Simulation summary

CrPb2 (I4/mmm) by LDA (remark: not the ground state) -> formation energy per atom 0.5 eV/atom
Pb1 Pt1 S3 Se1 (C2/m, No. 12) by PET-OMAD-S (machine-learned potential) -> formation energy per atom -0.2 eV/atom
Ag1 Ca1 Ga1 Sr1 (F-43m, No. 216) by MS2 -> formation energy per atom -0.3 eV/atom
GaGeSb (P-3m1) by PET-OMAD-S (machine-learned potential) -> formation energy per atom 0.0 eV/atom
Co1 Ni2 Pt2 (I4mm, No. 107) by HSE06 (remark: doubtful) -> formation energy per atom -0.3 eV/atom
Hg1 Te2 Zr1 (R-3m, No. 166) by LAK (remark: doubtful: it includes the strain energy of another functional's geometry) -> formation energy per atom -0.7 eV/atom
Al2 Cu1 Ti1 (P4/mmm, No. 123) by LDA -> formation energy per atom -0.4 eV/atom
Ta1 W3 (P2/m, No. 10) by PBEsol+SOC (remark: doubtful: it includes the strain energy of another functional's geometry) -> formation energy per atom -0.1 eV/atom
Ba2 O1 P2 Sc2 (I4/mmm, No. 139) by r2SCAN -> formation energy per atom -1.9 eV/atom
Ba1 Mg1 Na2 (Fm-3m, No. 225) by SCAN -> formation energy per atom 0.1 eV/atom
C3 Nb2 Ta3 Ti1 (P3m1, No. 156) by PET-OMat-S (machine-learned potential) -> formation energy per atom -0.6 eV/atom
Mn1 Rb2 S4 Sn1 (I-42m, No. 121) by LDA (remark: doubtful: it includes the strain energy of another functional's geometry) -> formation energy per atom -0.9 eV/atom
F1 La1 O3 Se1 (P-1, No. 2) by r²SCAN+D4 (remark: doubtful: it includes the strain energy of another functional's geometry) -> formation energy per atom -2.6 eV/atom
Cs1 Ni2 O4 Rb3 (Amm2, No. 38) by r2SCAN -> formation energy per atom -1.3 eV/atom
Pb4Se2STe (Cmmm) by LDA -> formation energy per atom -0.5 eV/atom
Ga2 Ir1 Ru1 (Fm-3m, No. 225) by PET-OMAD-S (machine-learned potential) -> formation energy per atom -0.4 eV/atom